formula	case	theory	remark	result
non-crystalline In-Ga oxide of metal composition In:Ga = 3:1	In atom (neighbours O at 2.05, 2.08, 2.11, 2.13 and 2.33 Å; nearest metal Ga at 2.99 Å; 3.94 Å from the defect) at interstitial H (charge +1; as a hydroxyl; nearest metals In at 2.4 Å, In at 2.6 Å, In at 2.6 Å, In at 2.8 Å and In at 2.9 Å)	r²SCAN ΔSCF	not checked against measurements; a learned potential made the glass; without the cell's charged background, about 0.2 eV higher per unit of positive charge	In 3d core-level binding energy shift relative to the In average in the defect-free film 0.45 eV
amorphous oxide with a metal composition of In:Ga:Zn = 1:3:6	metal with a share of the trapped electrons at an O vacancy (charge 0)	HSE06 ΔSCF on r²SCAN geometries	not checked against measurements; a learned potential made the glass; some sites may ionize in a larger cell	average In 3d binding energy shift for 5 sites occupied by In, with respect to the In average in the defect-free film -0.38 eV; minimum In 3d core-level binding-energy shift over 5 In sites (relative to the In mean in the defect-free film) -0.88 eV; shift in In 3d core-electron binding energy (ΔCEBE) from the In average of the film without defects, maximum of 5 indium sites 0.11 eV; 1σ scatter in ΔEB(In 3d) over 5 sites where the atom is In 0.40 eV